Calculated properties

The Al(La)–v(O) pair in A-type La2O3 (charge -1, spin 1/2, on the O site with 4 La at a mean 2.39 Å, about Cs symmetry, nucleus: La with 7 O at 2.36 to 2.83 Å, 3.79 Å from the atom with the most spin, mean of 2 alike) was studied in DFT-HSE06 (remark: hardly checked against measurements for such a metal; the orbital term is left out, and may be large; the isotropic part lacks core polarization), where its isotropic ¹³⁹La hyperfine coupling a equals -6.80 MHz and its axial ¹³⁹La hyperfine coupling b (A∥ = a + 2b) equals 1.42 MHz.